We ran PBE+D3 on Rb₂LuAgI₆ (#225) and found that its theoretical band gap is 2.18 eV. We ran rSCAN on AlBN₂ (#160) and found that its theoretical band gap is 3.73 eV.